Computed values

[SG4] orthorhombic HfSnGe2O8(100) surface (No. 44), 9.8 Å film (remark: doubtful: it includes the strain energy of another functional's geometry): surface energy = 0.94 J m⁻²